DFT results

Q: What does r²SCAN+rVV10 give for orthorhombic In3Te (space group Imm2)?
A: The ⟨ε2^inter⟩ (800–2500 nm) is 27.

Task: estimate the r²SCAN+rVV10 shifted to the HSE06 gap result for AgInCl4 (space group P-42c).
Answer: static index of refraction (electronic only) 1.77, electronic dielectric constant 3.13, index of refraction at 589 nm 1.81, optical birefringence (λ → ∞) 0.019, refractive-index anisotropy at 589 nm 0.022 and Abbe coefficient 30

Q: What does r2SCAN meta-GGA give for cubic BaLaLiO6Te (space group F-43m)?
A: The electron band mass is 32.00 m0.

Task: estimate the r2SCAN meta-GGA result for hexagonal Al3CoNb2 (space group P63/mmc).
Answer: net magnetic moment μ 0.00 μB/atom

Task: estimate the r2SCAN meta-GGA result for monoclinic AgF5K (space group C2/m).
Answer: modulus of rigidity 16.9 GPa, Young's modulus 42.1 GPa, Poisson's coefficient ν 0.25, mass per unit volume 3.90 g cm⁻³, B 21.8 GPa and A^U 4.1

Task: estimate the r2SCAN meta-GGA result for tetragonal CaGaInPd2 (space group P4/nmm).
Answer: cell volume per atom 20.4 A^3/atom

Q: What does r²SCAN+rVV10 give for monoclinic CsPaRb2S4 (space group C2/m)?
A: The average Bader volume per Cs atom is 35.7 Å^3, the average Bader volume per Rb atom is 28.9 Å^3, the average Bader volume per Pa atom is 19.4 Å^3 and the average Bader volume per S atom is 34.4 Å^3.

Task: estimate the r²SCAN+U+rVV10 result for TlCuMnCl6 (space group C2).
Answer: avg. Bader charge (Tl) 0.81 e, avg. Bader charge (Cu) 1.03 e, avg. Bader charge (Mn) 1.60 e and avg. Bader charge (Cl) -0.57 e

Q: What does r²SCAN+rVV10 give for vacancy-ordered double perovskite Cl6Cs2Sn?
A: The formation energy from the elements is -1.88 eV/atom.

Q: What does r2SCAN meta-GGA give for CoMo2S4 (space group C2/c)?
A: The avg. Bader charge (Co) is 0.90 e, the avg. Bader charge (Mo) is 1.24 e and the avg. Bader charge (S) is -0.85 e.

Task: estimate the r2SCAN meta-GGA result for monoclinic Ba2K3O6Tc (space group C2/m).
Answer: formation energy from the elements -2.04 eV/atom

Task: estimate the r2SCAN meta-GGA result for Sr4HgSn2 (space group R-3m).
Answer: ab-plane effective electron mass 0.57 m0 and me*[001] 0.39 m0

Task: estimate the r2SCAN meta-GGA result for rhombohedral La2Pd17 (space group R-3m).
Answer: maximum ρλ over the transport axes 16.0 ×10⁻¹⁶ Ω m²

Task: estimate the r2SCAN meta-GGA result for hexagonal CuS7SiSm3 (space group P63).
Answer: electron DOS effective mass 1.3 m0, effective density of states for electrons at room temperature 3.5e+19 cm^-3, energy separation between the two lowest conduction bands 0.56 eV, hole effective mass 1.7 m0, mdh* 2.8 m0 and Nv at room temperature 1.2e+20 cm^-3

Q: What does r2SCAN meta-GGA give for rhombohedral Cu3Ni2 (space group R-3m)?
A: The avg. Bader charge (Ni) is -0.01 e and the avg. Bader charge (Cu) is 0.01 e.

Q: What does r2SCAN meta-GGA give for Hf3Zn11 (space group Immm)?
A: The orbital-resolved DOS at EF for Hf 5d (eV⁻¹ per Hf atom) is 1.22 and the orbital-resolved DOS at EF for Zn 3d (eV⁻¹ per Zn atom) is 0.014.